Simulation summary

Compound & Space group & System & Functional & Lowest optical phonon at the zone centre (negative if imaginary) [cm⁻¹] \\
\hline
Ba6VSiO10 & I-42m & - & MACE-MPA-0 (machine-learned potential) & -59.68 \\
Al2AsNO8 & P222 & - & SevenNet-0+D3(BJ) (machine-learned potential) & 61.66 \\
Pb2RuSnO6 & P4/mmm & - & MACE-MPA-0 (machine-learned potential) & -88.15 \\
2H-WSe2 & - & -1% biaxial strain in the (0001) plane & LDA & 25.50 \\
SrCaAsCl & Pmmm & - & PBEsol & 55.20 \\
1T-HfS2 & P-3m1 & - & PBE+D3(BJ) & 152.7 \\
AuIrMn3Mo3 & Pm & - & PET-OMat-S (machine-learned potential) & 77.64 \\
Na2InCrO4 & C2/m & - & PBE & 152.6 \\
ZnCdSeTe & P3m1 & +1% biaxial strain in the (0001) plane & LDA & 33.71 \\
GeHfO4 & P2_1/c & - & r2SCAN & 61.73 \\
Ga5In2As7 & R3m & - & PET-OMAD-S (machine-learned potential) & 27.51 \\
Pt2CoFe2 & I4mm & - & PET-OMat-S (machine-learned potential) & 66.85 \\
ZrCuSi2 & P4/nmm & -1% biaxial strain in the (001) plane & PBE & 139.2 \\
Ba2Ag2CTe & P-6m2 & - & PET-OMAD-S (machine-learned potential) & -50.96 \\
SrGeCO & P3m1 & on the lattice of SrSnCO & PBEsol & 102.9 \\
HgZnSe2 & R3m & - & LDA & 30.97 \\